Calculated properties

According to r2SCAN-D4//ωB97X-D3(BJ), the gas-phase dissociative ionization e⁻ + IrCp(CO)(N2) → IrCp(CO)⁺ + N2 + 2 e⁻ (remark: not checked against measurements) has an Eth (thermochemical, 0 K) of 8.60 eV. According to ωB97M-V//ωB97X-D3(BJ), electron-impact dissociative attachment of NbO(OH)₂ gas forming Nb(OH)₂ and O⁻ (remark: not checked against measurements) has an Eth (thermochemical, 0 K) of 5.73 eV. At the PBE0-D3(BJ)//ωB97X-D3(BJ) level, the reaction RuOF₄(g) + e⁻ → RuF₄⁻(g) + O(g) (remark: not checked against measurements) shows an Eth (thermochemical, 0 K) of -1.07 eV. At the r2SCAN-D4//ωB97X-D3(BJ) level, the reaction InH₂F(g) + e⁻ → InH₂⁻(g) + F(g) (remark: not checked against measurements) shows an Eth (thermochemical, 0 K) of 3.74 eV.